DFT results

Ba1 Ca1 O6 Ru1 Sr1 [No. 216]
functional: LDA
remark: not the ground state; doubtful
cell volume per atom: 13 A^3/atom

Cd1 Gd3 O1 [No. 166], ε_[0001] = -1%, uniaxial
functional: r²SCAN
cell volume per atom: 23 A^3/atom